DFT results

When substitutional S on the O site in rutile SnO2 (#136) (charge +1, spin 1/2, about C2v symmetry, nucleus: Sn with 6 O at 2.03 to 2.07 Å, 4.84 Å from the atom with the most spin) is calculated with r2SCAN on HSE06 geometries (remark: this charge is never the stable one; the isotropic part lacks core polarization), the isotropic ¹¹⁹Sn hyperfine coupling constant A_iso is 16.2 MHz and the axial component b of the tin-119 hyperfine tensor (A∥ = A_iso + 2b) is 0.39 MHz.

We ran r2SCAN on HSE06 geometries on substitutional W on the Hf site adjacent to substitutional Sn on the Hf site in monoclinic HfO2 (charge 0, spin 1, about C1 symmetry, nucleus: Sn with 7 O at 2.03 to 2.35 Å, part of the defect, 3.41 Å from the atom with the most spin) (remark: the isotropic part lacks core polarization) and found that its isotropic ¹¹⁹Sn hyperfine coupling constant A_iso is -596 MHz and its axial component b of the tin-119 hyperfine tensor (A∥ = A_iso + 2b) is -4.22 MHz.